Task: estimate the the RPA on a reaction (on r2SCAN's orbitals) result for Pb₂GeTeSe₂ (P3m1).
Answer: reaction energy ΔEr for liberating Se(s) at the RPA level 0.17 eV per Se atom

Task: estimate the the RPA on a reaction (on r2SCAN's orbitals) result for TlTeSe₂ (P1̄).
Answer: reaction energy ΔEr for liberating Se(s) at the RPA level -0.42 eV per Se atom

Task: estimate the the RPA on a reaction (on r2SCAN's orbitals) result for Cu₂InAlSe₃S (P1).
Answer: reaction energy ΔEr for liberating Se(s) at the RPA level 0.89 eV per Se atom